r²SCAN run on SbAs2Se6 (space group C2/c) finished: Drude plasma frequency calculated with r2SCAN = 2.11 eV, r2SCAN resistivity of a square wire of width 8 nm at room temperature = 148.8 μΩ-cm, r2SCAN electron-phonon resistivity at 77 K in the Ziman approximation = 54.21 μΩ-cm, Drude scattering time τ at room temperature = 4.43 fs, temperature coefficient of the phonon-limited resistivity at room temperature in r2SCAN = 0.342 % per K, resistivity anisotropy ρ_max/ρ_min (r2SCAN) = 5.47